Calculated properties

Within r²SCAN ΔSCF on r²SCAN+rVV10 geometries, a C atom (in C6H16NSi; bonded to H, N and 2 C; one of 2 alike) of the adsorbed product of the step SiH3* → SiH2* + H* (earlier: SiH3(NiPr2) dissociates at its bond to NiPr2) on clean α-Al2O3(0001) (surface concentration Γ = 0.73 nm⁻²) (remark: its lab check passed, but had no case like this; the product may have lower forms) is found to have an E_B(C 1s) (adsorbate-free surface E_vac = 0, calibrated to one experimental line) of 290.22 eV. The band of the symmetric C-H stretch of CH3 bonded to N (5 modes per cell) at the reacting site after the step Ti(NMe2)4 → Ti(NMe2)3* + NMe2* on clean Ir(111) surface (in-plane cell area of 1.0 nm²) was studied in GGA-PBEsol (remark: such values missed their lab check in r2SCAN+rVV10; the product may have lower forms), where its mean harmonic wavenumber weighted by IR intensity equals 2844 cm⁻¹.